DFT results

According to DFT (r2SCAN), F_i in a-In-Ga-O (In:Ga = 1:1) (charge -1, as a fluoride ion, with F bonded to In at 2.14 Å) (remark: a learned potential made the glass) has a largest harmonic vibrational wavenumber with only the defect atoms free to move of 345 cm⁻¹ and a Bader charge on that F atom of -0.82 e.
At the r²SCAN+rVV10//rev-vdW-DF2 level, dissociation of adsorbed SiCl3CH3 into SiCl2CH3* and Cl* on Si-terminated NiSi2(111) (remark: the same calculation in rev-vdW-DF2 missed its lab check) shows a barrier height from the adsorbed reactant to the transition state of 0.82 eV and a saddle-point energy with respect to the gaseous reactant of 0.39 eV.
According to LAK on r²SCAN geometries, an In atom (neighbours O at 2.03, 2.13, 2.13 and 2.22 Å; nearest metal Ga at 2.93 Å; 2.25 Å from the defect) at an O vacancy (charge +1; the missing O was bonded to 2 In and 1 Ga; nearest metals Ga at 1.9 Å, In at 2.2 Å, In at 2.3 Å, Zn at 2.9 Å and In at 3.7 Å) in a-In–Ga–Zn–O with cation ratio In:Ga:Zn = 1:2:1 (remark: a learned potential made the glass; this form is never the stable one in HSE06) has a spin-up minus spin-down s-electron count in the atomic PAW sphere of 0.015 electrons, a p-projected spin density integrated over the atomic PAW sphere of 0.015 electrons and a l = 2 spin population in the atom's PAW augmentation sphere of 0.006 electrons.
At the r²SCAN+rVV10 + harmonic transition-state theory on rescaled rev-vdW-DF2 geometries and vibrations level, H migration toward the interior of CoSi at its Co/Si-terminated (100) facet (1.3 H atoms per nm², from the lowest-energy adsorption site to the lowest-energy subsurface site at depth ≤ 2.15 Å, without tunneling) (remark: not checked against measurements; the slab may have a lower magnetic state) shows a base-10 logarithm of the rate constant in s⁻¹ at 200 °C of 1.1, a base-10 logarithm of the rate constant in s⁻¹ at 300 °C of 3.2 and a base-10 logarithm of the rate constant in s⁻¹ at 400 °C of 4.6.
According to RPBE on rescaled r²SCAN geometries, a self-supporting film (orientation (0001), thickness 0.8 nm) of MoP (P-6m2, no. 187) (thickness 5 atomic layers, two Mo-terminated surfaces, plus an ordered top-side F adlayer, areal density 5.5 at./nm², T = 300 K, I ∥ [1-100]) (remark: not checked against measurements) has a ballistic conductance per unit width for a Fermi level shift of -0.2 eV of 8.84 G₀/nm, a ballistic conductance per unit width for a Fermi level shift of -0.1 eV of 7.52 G₀/nm, a ballistic conductance per unit width for a Fermi level shift of +0.1 eV of 6.15 G₀/nm and a ballistic conductance per unit width for a Fermi level shift of +0.2 eV of 5.81 G₀/nm.
According to scalar-relativistic r²SCAN, an isolated neutral Mn–Pd atom pair (different orbitals for different spins, lowest state found) has a net number of unpaired spins at a separation of 0.6 Å of 1, a net number of unpaired spins at a separation of 0.7 Å of 3, a net number of unpaired spins at a separation of 0.8 Å of 3, a net number of unpaired spins at a separation of 0.9 Å of 3, a net number of unpaired spins at a separation of 1.1 Å of 1 and a net number of unpaired spins at a separation of 1.2 Å of 1.
At the optB88-vdW//r²SCAN+rVV10 level, MoCl5 adsorbed on a full inhibitor layer of 1-octanethiol (bound by OctSH → C8H17S* + ½ H2; 5.9 per nm²), less one molecule per cell, on bare Mo(110) (1.54 nm² cell) (remark: not checked against measurements; it binds more strongly between the inhibitors; the adsorbed precursor is ionized, so this holds only at about one per cell; the reference layer relaxed to a lower form) shows a molecular E_ads, negative for exothermic adsorption of -1.44 eV.
According to optB88-vdW//rev-vdW-DF2, CCHCHC adsorbed on the Al-terminated θ-CuAl2(001) surface (remark: the same calculation in rev-vdW-DF2 missed its lab check) has an E_form using CH4 gas and H2 gas as references of 5.18 eV.